formula, space group, case, method, remark, result
rhombohedral CuGaSe4Zn2, No. 160, -, PBEsol, -, density of states within about 0.2 eV of the Fermi energy 0.208 states/eV per atom
orthorhombic C3GeSi4, No. 25, -, SCAN, -, density of states within about 0.2 eV of the Fermi energy 0.107 states/eV per atom
fluorite-type Ga2Pt, No. 225, (001)-plane biaxial strain: +1.6%, PBE, -, density of states within about 0.2 eV of the Fermi energy 0.427 states/eV per atom; mean magnitude of the group velocity on the Fermi surface 9.662 10⁵ m/s; strain energy per atom 2.305 meV per atom; average in-plane stress (tensile positive) 1.446 GPa
orthorhombic IrRu3, No. 25, -, LAK, -, density of states within about 0.2 eV of the Fermi energy 0.849 states/eV per atom
A15 CoV3, -, -, PBEsol, doubtful, density of states within about 0.2 eV of the Fermi energy 0.760 states/eV per atom
rhombohedral ordered Sn0.375Si0.125Ge0.5, No. 146, (0001)-plane biaxial strain: -1%, r²SCAN, -, density of states within about 0.2 eV of the Fermi energy 0.284 states/eV per atom; strain energy per atom 1.801 meV per atom; average in-plane stress (tensile positive) -1.089 GPa
rhombohedral CoNi6Pt, No. 166, -, r²SCAN, -, density of states within about 0.2 eV of the Fermi energy 1.004 states/eV per atom; electron spin polarization in an energy window around E_F -70.76 %; largest on-site spin moment 2.129 Bohr magnetons
orthorhombic AlAs2Ga3N2, No. 35, (001)-plane biaxial strain: +1%, LDA, -, density of states within about 0.2 eV of the Fermi energy 0.115 states/eV per atom
Nb3Al5, Pmmm, -, LDA, -, density of states within about 0.2 eV of the Fermi energy 0.550 states/eV per atom
monoclinic ordered Ta0.4Nb0.6N, No. 12, external pressure of 8 GPa, PBEsol, -, density of states within about 0.2 eV of the Fermi energy 0.368 states/eV per atom
orthorhombic TiW3, No. 40, -, LDA (VWN), -, density of states within about 0.2 eV of the Fermi energy 0.899 states/eV per atom
2H-Ag, -, (11-20)-plane biaxial strain: +1.5%, SCC-DFTB (tight binding), -, density of states within about 0.2 eV of the Fermi energy 0.350 states/eV per atom; mean magnitude of the group velocity on the Fermi surface 11.29 10⁵ m/s; strain energy per atom 2.554 meV per atom; average in-plane stress (tensile positive) 1.061 GPa
RuPd, P4/mmm, -, PBE, -, density of states within about 0.2 eV of the Fermi energy 1.564 states/eV per atom; mean magnitude of the group velocity on the Fermi surface 3.901 10⁵ m/s
hexagonal PTa, No. 194, -, r2SCAN+rVV10, -, density of states within about 0.2 eV of the Fermi energy 0.351 states/eV per atom; mean magnitude of the group velocity on the Fermi surface 3.958 10⁵ m/s
orthorhombic Co2CuNi, No. 25, "under biaxial strain of -3.6% in the (001) plane, other dimensions fixed", r²SCAN, -, density of states within about 0.2 eV of the Fermi energy 0.800 states/eV per atom; mean magnitude of the group velocity on the Fermi surface 3.311 10⁵ m/s; electron spin polarization in an energy window around E_F -66.55 %; largest on-site spin moment 1.850 Bohr magnetons; strain energy per atom 45.72 meV per atom; average in-plane stress (tensile positive) -20.42 GPa
hcp Ru, -, "under biaxial strain of +2% in the (0001) plane, other dimensions fixed", PBE, -, density of states within about 0.2 eV of the Fermi energy 0.885 states/eV per atom; mean magnitude of the group velocity on the Fermi surface 6.001 10⁵ m/s; strain energy per atom 23.86 meV per atom; average in-plane stress (tensile positive) 13.22 GPa